| crystal | functional | coordination bond length Pb-N, central atom to ligand [Å] | intrinsic atomic orbital partial charge on the central lead [e] | Bader charge of the central Pb atom [e] |
|---|---|---|---|---|
| gaseous Pb(NMe2)2 | PBE0-D3(BJ) | 2.140 | 0.67 | 1.01 |